HSE06 gives Co at an interstitial site (Co_i) in wurtzite gallium nitride (space group P63mc) (remark: a lower state may be missing; less sure for a partly filled d or f shell; the host's gap may be too narrow; this method missed its lab check) a transition level above valence band (+2/+1) of 1.13 eV and a transition level below conduction band (+2/+1) of 2.08 eV. r2SCAN gives the nitrogen-on-oxygen substitutional defect in amorphous indium-gallium-zinc oxide (In:Ga:Zn molar ratio of 3:1:1) (on a threefold-coordinated O site with In neighbors at 2.03, 2.06 and 2.09 Å in the pristine host) (remark: a learned potential made the glass; not checked against measurements, and a related check on crystals missed; one site in one model) a transition level above valence band (+1/-1) of 1.03 eV. r2SCAN with HSE06 band edges + a polaron self-interaction correction predicts that a Ga atom occupying a Si lattice site (GaSi) in alpha-silicon nitride (space group P31c) (Wyckoff position 6c, coordinated by 4 N at an average distance of 1.73 Å) (remark: the host's gap may be too narrow; this method missed its lab check) has a transition level above valence band (0/-1) of 1.14 eV and a transition level below conduction band (0/-1) of 4.99 eV. DD-RSH-CAM predicts that interstitial Cr in alpha-quartz SiO2 (space group P3221) (remark: a lower state may be missing; less sure for a partly filled d or f shell; the host's gap may be too wide; this method missed its lab check) has a transition level above valence band (-1/-2) of 9.67 eV, a transition level below conduction band (-1/-2) of 1.25 eV, a transition level above valence band (-2/-4) of 10.51 eV and a transition level below conduction band (-2/-4) of 0.41 eV.